DFT results

r2SCAN run on FeAl (P4/mmm) finished: magnetization = 0.00 T, unsigned degree of spin polarisation at EF = 0.00 %, FM stabilisation energy against the most favourable competing order = -180 meV per magnetic atom
r2SCANh run on cubic TcTaLaO6 (F-43m, No. 216) finished: magnetization = 0.00 T
r2SCAN run on tetragonal Mn2YGe2 (I4/mmm, No. 139) finished: magnetization = 0.00 T, unsigned degree of spin polarisation at EF = 0.00 %
r2SCAN run on orthorhombic GeRu2O5 (Pmn2_1, No. 31) (remark: the magnetic order is undecided) finished: magnetization = 0.06 T, unsigned degree of spin polarisation at EF = 15 %
r2SCAN run on monoclinic Ni4Co5MgY2 (Cm, No. 8) finished: magnetization = 0.59 T, unsigned degree of spin polarisation at EF = 46 %, FM stabilisation energy against the most favourable competing order = 10 meV per magnetic atom
r2SCAN+U run on cubic WMnSrO6 (F-43m, No. 216) finished: magnetization = 0.00 T
r2SCAN+U run on NiAu2ZrO4 (Pm) (remark: the magnetic order is undecided) finished: magnetization = 0.15 T, unsigned degree of spin polarisation at EF = 41 %
r2SCAN run on monoclinic IrIn2O5 (Cc, No. 9) (remark: the magnetic order is undecided) finished: magnetization = 0.04 T, unsigned degree of spin polarisation at EF = 5 %, FM stabilisation energy against the most favourable competing order = 3 meV per magnetic atom
r2SCAN run on orthorhombic Ni2MnLa (Cmcm, No. 63) (remark: the magnetic order is undecided) finished: magnetization = 0.74 T, unsigned degree of spin polarisation at EF = 5 %, FM stabilisation energy against the most favourable competing order = 4 meV per magnetic atom